First-principles data

| formula | symmetry | system | functional | remark | result |
|---|---|---|---|---|---|
| (100) ZnP₂ surface | Pna2₁, No. 33 | 9.2 Å thin film | PBEsol | - | valence band maximum below the vacuum level 5.01 eV |
| Ta3GeN | Cmcm | Bi substituting for Ge, 1 in 6 | TM | doubtful: it includes the strain energy of another functional's geometry | ΔE_sub 3.08 eV |
| (101̄0) NbTiSi surface | P6̄2m, No. 189 | 11.7 Å thin film | HSE06 | - | DOS within ~0.2 eV of EF 0.555 states/eV per atom |
| (100) Ni₅Rh₄ surface | I4/mmm, No. 139 | 15.5 Å thin film | r2SCAN | - | γ_surf 2.50 J m-2 |